First-principles data

With PBEsol+D3(BJ), we obtain for a 2D sheet of GeSSe [P3m1] (number of layers: 2) a theoretical E$_{gap}$ of 0.0 eV.